{"formula": "3C-silicon carbide", "case": "point defect Cr_Si, spin state with total moment 1 μB for defect charge +1 and 2 μB for defect charge 0", "xc": "DD-r2SCAN", "configuration-coordinate difference ΔQ between the q = +1 and q = 0 equilibrium geometries [amu^½ Å]": 0.58, "maximum atomic displacement between charge states +1 and 0 [angstrom]": 0.06}
{"formula": "InGaZnO₄ in a low-density amorphous state at 5.53 g/cm³", "case": "In atom (bonded to 5 O; 3.66 Å from the defect) at an O vacancy with one H 4.3 Å away (charge +1; as H on metal; the missing O was bonded to 3 Ga and 1 Zn; the metals nearest to the vacant site are Ga at 2.1 Å, Zn at 2.2 Å, Ga at 2.4 Å, Ga at 2.5 Å and Ga at 3.1 Å)", "xc": "r2SCAN", "remark": "not checked against measurements; a learned potential made the glass; the structure isn't a minimum in HSE06; without the cell's charged background, about 0.2 eV higher per unit of positive charge; with the core hole its sign may differ", "In 1s binding energy shift in the initial-state approximation, relative to the In mean in the pristine film [eV]": 0.34, "initial-state ΔBE(In 1s) vs. the same atom without the defect [eV]": 0.43}
{"formula": "clean W(110) surface", "case": "surface W atom (bonded to H and 10 W, and to O of the adsorbate; 0.1 Å above the adsorbate-free surface's top heavy atom) beside the adsorbed product of the step H2O → OH* + H* (H2O dissociates at a bond to H), surface coverage 0.88 nm⁻²", "xc": "r2SCAN+rVV10", "remark": "the product may have lower forms", "W–H bond length [angstrom]": 2.04, "minimum bond distance r_min(W–W) [angstrom]": 2.69, "length of the longest tungsten–tungsten bond [angstrom]": 3.18, "interatomic distance of the W-O bond (substrate to adsorbate) [angstrom]": 2.25}
{"formula": "interstitial O near the interface of amorphous ZrO2 on amorphous SiO2", "case": "0.6 Å into the amorphous ZrO2 from interface 1, bonded to 2 O at charge +2, bonded to 2 Si + 1 Zr at charge -2", "xc": "TASK", "remark": "one site in one model; the defect moves or rebonds away from this site; its depth differs with its charge; the same calculation in HSE06 missed its lab check", "disproportionation energy U_eff for 2 D^q → D^(q+1) + D^(q−1), q = +1 [eV]": 1.58}
{"formula": "gallium phosphide (GaP)", "case": "Mg_Ga-v_Ga pair, charge -2, atom: Ga with 4 P at 2.35 to 2.66 Å, 3.6 Å from the defect", "xc": "r2SCAN ΔSCF", "remark": "such values missed their lab check, which had only other elements; one k-point can split like atoms by about 0.3 eV", "Ga 2p XPS chemical shift relative to the defect-free host [eV]": -0.19, "initial-state Ga 2p binding-energy shift with respect to the pristine crystal [eV]": -0.11, "final-state contribution to the Ga 2p core-level shift relative to the perfect crystal [eV]": -0.08}
{"formula": "HfO₂/SiO₂ gate stack on Si₀.₅Ge₀.₅(001) biaxially strained to Si", "case": "added F atom (bonded to 1 Si at 1.60 Å; 0.4 Å into the amorphous SiO2 from the Si0.5Ge0.5/SiO2 interface at the channel's upper face) at a Si dangling bond (backed by one Ge, one O and one Si) with added F (charge 0; 0.2 Å into the Si0.5Ge0.5 from the Si0.5Ge0.5/SiO2 interface at the channel's upper face) in a stack", "xc": "PBEsol ΔSCF on HSE06 geometries", "remark": "atoms' shifts narrowly missed their lab check; one small model of the interface; the alloy is an ordered stand-in", "F 1s core-level energy below the Si₀.₅Ge₀.₅ valence band maximum, with one-point calibration to experiment [eV]": 686.02}
{"formula": "monoclinic HfO₂(001) slab supported on non-crystalline SiO₂", "case": "O atom (bonded to 4 Hf at 2.17 to 2.22 Å; 3.2 Å from the defect's centre; 2.6 Å into the monoclinic HfO2 from the interface) at an O vacancy (charge +1; spin moment 1 μB; 0.8 Å into the monoclinic HfO2 from the interface) in a stack", "xc": "r2SCAN ΔSCF on HSE06 geometries", "remark": "atoms' shifts narrowly missed their lab check; one small model of the interface; the mean of any spin-split line", "O 1s core-level shift relative to the mean binding energy inside the defect-free monoclinic HfO₂ [eV]": 0.37}
{"formula": "alpha-Al2O3", "sg": "R-3c", "case": "Hf on Al's site next to interstitial H, charge +1, spin 1/2, about C1 symmetry, nucleus: H with 2 O at 1.78 to 2.03 Å, 1 Hf at 1.92 Å and 1 Al at 1.93 Å, part of the defect and with the most spin", "xc": "r2SCAN on HSE06 geometries", "remark": "this charge is never the stable one", "A_iso(¹H) [MHz]": 1193, "¹H anisotropic hyperfine constant b (A∥ = a + 2b) [MHz]": 12.9, "net unpaired spin inside the atomic Voronoi polyhedron [electrons]": 0.565}
{"formula": "tetragonal SrTiO3", "sg": "I4/mcm", "case": "Tc on Ti's site, net spin 2 μB at charge +1 and 3 μB at charge 0", "xc": "HSE06", "remark": "the carrier changes its orbital on the way; depends on the cell's size; may include a distortion of the host itself; from an extrapolated curve; such barriers missed their lab check, and real ones can be far lower", "classical h⁺ capture barrier (CCD curve crossing, q_initial = 0) [eV]": 0.13}
{"formula": "zinc oxide (ZnO)", "case": "Cu_Zn-Ga_Zn pair, charge +1, spin 1/2, about C1 symmetry, nucleus: Ga with 4 O at 1.84 to 1.87 Å, part of the defect, 3.37 Å from the atom with the most spin", "xc": "PBEsol on HSE06 geometries", "remark": "rough, as it's sensitive to the k-mesh; the isotropic part lacks core polarization", "gallium-69 contact hyperfine constant [MHz]": -5.60, "axial hyperfine coupling constant b of ⁶⁹Ga (with A∥ = a + 2b) [MHz]": 0.36}
{"formula": "adsorbate-free monoclinic ZrO₂(001) surface", "case": "ordered monolayer of the alcohol C8H18O (R-OH → RO* + H*, R = octyl, H* on a surface anion), molecular coverage 2.48 nm⁻², 2 per periodic cell", "xc": "rev-vdW-DF2", "remark": "this kind of calculation missed its lab check; such changes were mostly too negative; the surface may rebuild to a lower form", "work function change upon coating (vacuum level shift, no band bending) [eV]": -0.97}
{"formula": "added bromine atom in amorphous Ti₃₇Al₂₇C₃₆", "case": "averaged over cells, excluding ZPE", "xc": "PBEsol on rescaled r2SCAN geometries", "remark": "not checked against measurements; a most stable site has a host atom moved to another place, and a lower one may have been missed; a site's energy may be too low, if the glass itself settled; the glass itself settled at a site, which makes this unsure; a learned potential made the glass", "dissolution energy per atom from gaseous Br₂ at the most stable site [eV]": -0.28}
{"formula": "fluorine-passivated Si(111) surface with one F per outermost Si atom", "case": "C atom (in C2H6AlCl; bonded to 3 H and Al; one of 2 alike) of reacted AlMe2Cl (turned into C2H6AlClF (with F from the slab, on Si)), surface coverage 0.87 nm⁻²", "xc": "r2SCAN+rVV10", "remark": "an idealized termination; other products may be lower", "C–H bond length [angstrom]": 1.09, "C–Al bond length [angstrom]": 1.93, "z − z(top heavy atom of the adsorbate-free surface) [angstrom]": 2.5}
{"formula": "rutile GeO2", "sg": "P42/mnm", "case": "W on Ge's site, with the pure elements as reservoirs", "xc": "HSE06", "remark": "a hybrid suits this metal reservoir poorly; not checked against measurements", "defect formation energy with EF halfway between the VBM and CBM [eV]": -0.93, "thermodynamically stable charge state at EF = E_VBM + Eg/2 [e]": 1, "defect formation energy of the +2 charge state for EF at the valence band edge [eV]": -4.38, "defect formation energy of the +1 charge state for EF at the valence band edge [eV]": -2.82}
{"formula": "ZnEt2 adsorbed on bare Ag(111)", "case": "coverage 0.87 per nm², intact", "xc": "r2SCAN+rVV10", "shortest bond length between an Zn atom of the adsorbate and an Ag atom of the surface [angstrom]": 2.71, "largest Δd(Zn-C) on adsorption [angstrom]": 0.053}
{"formula": "gas-phase dissociative electron attachment e⁻ + Te(NH2)(NHtBu) → Te(NH2)⁻ + NHtBu", "xc": "PBE0-D3(BJ)//ωB97X-D3(BJ)", "remark": "not checked against measurements", "thermochemical reaction threshold ΔE(0 K) [eV]": 0.57}
{"formula": "wet-etch cleavage of the Si–Sb linkage in SiF₃–SbH₂ by HF₂⁻ in aqueous solution, a cluster model for antimony-doped silicon", "case": "1 M etchant, 3 more waters treated explicitly, associative channel", "xc": "LC-ωPBE-D3(BJ)/SMD//B3LYP-D4", "remark": "this method missed its lab check", "complexation free energy at 25 °C (reactant complex minus separated reactants) [kJ/mol]": 30.6, "Gibbs free energy change at 25 °C from the separated reactants to transition state 1 (Si-F bond-forming step) [kJ/mol]": 31.9, "relative Gibbs energy of intermediate 1 (adduct, 25 °C, separated reactants = 0) [kJ/mol]": -5.7, "G(TS2) − G(separated reactants) for the Si–F bond-forming and H-transfer step at 25 °C [kJ/mol]": 18.7, "Gibbs free energy of the second intermediate (adduct) relative to the separated reactants at 25 °C [kJ/mol]": -3.7, "INT3 free energy at 25 °C referenced to infinitely separated reactants (after bond scission, with a new group on the reaction center) [kJ/mol]": -1.4}
{"formula": "single Ga interstitial in amorphous SiOₓ, x = 1.75", "case": "averaged over cells with only the lowest-energy site of each counted", "xc": "PBEsol on r2SCAN geometries", "remark": "not checked against measurements; the glass is a bond-switching model", "(+/0) level relative to the valence band maximum [eV]": 2.76}
{"formula": "B diffusion from a deeper to a shallower site at Al/Ru-terminated RuAl(110)", "case": "B_sub → B_ads at 1.3 atoms nm⁻², minimum-energy sites, subsurface site taken within the first 2.15 Å", "xc": "rev-vdW-DF2 + harmonic transition-state theory", "remark": "not checked against measurements", "decimal logarithm of the rate constant k in reciprocal seconds at 200 °C": 9.8, "decimal logarithm of the rate constant k in reciprocal seconds at 300 °C": 10.3, "decimal logarithm of the rate constant k in reciprocal seconds at 400 °C": 10.8}
{"formula": "B on Si's site with added H near the interface of nitrided SiO2 on the polar faces of 4H-SiC", "case": "3.7 Å into 4H-SiC from interface 1, Si face (0001) of 4H-SiC against nitrided SiO₂", "xc": "HSE06", "remark": "one site in one model; not checked against measurements", "dissociation energy for release of a free H atom, defect charge q = 0 in both initial and final states [eV]": 3.86, "dissociation energy for release of a free H atom, defect charge q = -1 in both initial and final states [eV]": 1.34, "energy required to remove the bound H as a free atom when the Fermi level lies at the 4H-SiC valence band maximum (VBM) [eV]": 3.86, "H binding energy Eb (free-atom reference, positive if bound, EF at 4H-SiC midgap) [eV]": 3.27, "H removal energy referenced to the free atom at EF = Ev + Eg of 4H-SiC (positive if bound) [eV]": 1.71}
{"formula": "reaction of HF₂⁻ with Si(OH)₃-C₂H₅ in water that breaks the Si-C bond (cluster model of an as-made or post-plasma low-k film)", "case": "cluster + 3 explicit waters, 1 mol dm⁻³ etchant, competing non-lowest path, dissociative", "xc": "LC-ωPBE-D3(BJ)/SMD//B3LYP-D4", "remark": "this method missed its lab check; rough, as a constrained structure stands in for a saddle", "ΔG‡ at 25 °C (maximum rise in G from the reactants or any prior minimum) [kJ/mol]": 185.2}
{"formula": "gaseous SiCl3(NiPr2)", "case": "name: trichloro(diisopropylamino)silane", "xc": "binary-encounter-Bethe (BEB) theory on Hartree-Fock orbitals with an ωB97M-V threshold", "remark": "this method missed its lab check", "maximum total ionisation cross section by electron impact [Å²]": 28.6}
{"formula": "amorphous ternary oxide containing indium and zinc in a mole ratio of 5 to 1", "case": "O atom (bonded to 3 In and 1 Zn; 3.87 Å from the defect) at an O vacancy (charge +2; the missing O was bonded to 4 In; nearest metals In at 1.8 Å, In at 2.4 Å, In at 2.9 Å, In at 3.0 Å and Zn at 3.2 Å)", "xc": "HSE06 on r2SCAN geometries", "remark": "such values missed their lab check; a learned potential made the glass", "¹⁷O quadrupole coupling constant (C_Q) [MHz]": 2.03}
{"formula": "CH₃OH* dissociation to CH₂OH* + H* on C₂H₅/Ru(101̄5) with 5.9 C₂H₅ species/nm²", "case": "in-plane cell area 1.35 nm²", "xc": "RPBE//rev-vdW-DF2", "remark": "not checked against measurements; the layer rearranges into a higher form than its reference, and a lower one may exist; the layer rearranges into a lower form than its reference; the layer has a lower arrangement that the search missed; the search may have missed a lower arrangement of the layer", "surface reaction energy ΔE, each adsorbate in its own cell [eV]": 0.31}